First-principles data

When rhombohedral Al1 In2 O6 Sc1 (R3, No. 146) is calculated with DFT-PBE, the electron band mass is 0.31 m_0.
When trigonal Ca1 F6 Sr2 (P-3m1, No. 164) is calculated with DFT (LDA), the electron band mass is 0.52 m_0.
We ran PBE+D3(BJ) on monoclinic Mo1 S1 Se1 (C2/m, No. 12) (remark: doubtful) and found that its electron band mass is 0.56 m_0.
When a 2D form of orthorhombic lead bromide (Pnma, No. 62) (3 layers thick) is calculated with rev-vdW-DF2, the electron band mass is 0.31 m_0.
When Ga3Al5Sb3As5 (Cm) is calculated with DFT-r2SCAN, the electron band mass is 0.08 m_0.
We ran DFT (LDA) on rhombohedral Ge1 Mg2 O6 Ti1 (R3, No. 146) (remark: doubtful) and found that its electron band mass is 2.11 m_0.
We ran PBE+D3(BJ) on a 2D form of monoclinic Sb4 Se1 Te5 (Cm, No. 8) (1L) and found that its electron band mass is 0.11 m_0.
When rhombohedral Se2 Sn1 Zn1 (R3m, No. 160) is calculated with GLLB-SC (remark: doubtful), the electron band mass is 0.37 m_0.
When a 2D form of orthorhombic Mo1 O6 W1 (Pmc2_1, No. 26) (1L) is calculated with DFT-PBE, the electron band mass is 0.49 m_0.
We ran DFT-PBEsol on monoclinic Ge3 Se2 Sn1 Te2 (Cm, No. 8) (remark: doubtful) and found that its electron band mass is 0.36 m_0.
We ran DFT (LDA) on a 2D form of monoclinic Bi1 Sb5 Te9 (Cm, No. 8) (2 layers thick) and found that its electron band mass is 0.08 m_0.
We ran DFT-PBE on monoclinic C6 Hf2 Si3 Ti1 (Cm, No. 8) (remark: doubtful) and found that its electron band mass is 0.89 m_0.
When ZnCd3TeSe2S (Cm) is calculated with DFT-r2SCAN, the electron band mass is 0.11 m_0.
When monoclinic Mg3 O12 Si4 Zn1 (C2, No. 5) is calculated with DFT-PBE, the electron band mass is 0.45 m_0.
We ran r2SCAN+D4 on In4AlGa3S4Se4 (Pm) and found that its electron band mass is 0.18 m_0.
We ran rev-vdW-DF2 on trigonal Cs1 Li3 S2 (P-3m1, No. 164) and found that its electron band mass is 0.42 m_0.
When a 2D form of orthorhombic S1 Se3 W2 (Pmc2_1, No. 26) (2 layers thick) is calculated with PBE+D3(BJ) (remark: doubtful), the electron band mass is 0.74 m_0.
When monoclinic Ga1 In2 O8 Sc1 Zn2 (Pm, No. 6) is calculated with DFT (LDA), the electron band mass is 0.24 m_0.
When monoclinic Mg4 Se3 Te5 Zn4 (Pm, No. 6) is calculated with DFT (LDA), the electron band mass is 0.11 m_0.
When a sheet of γ-GaSe (R3m) (2 layers) is calculated with rev-vdW-DF2, the electron band mass is 0.13 m_0.
When a 2D form of tetragonal copper(I) iodide (3 layers thick) is calculated with PBE+D3(BJ), the electron band mass is 0.24 m_0.
We ran vdW-DF on monoclinic Cd1 Mg4 O6 Zn1 (Pm, No. 6) and found that its electron band mass is 0.27 m_0.
When a sheet of BiSc3Se2Te4 is calculated with DFT-PBE, the electron band mass is 0.49 m_0.
When monoclinic Ba1 O6 Pb1 Sn1 Ti1 (Pm, No. 6) is calculated with LAK, the electron band mass is 0.60 m_0.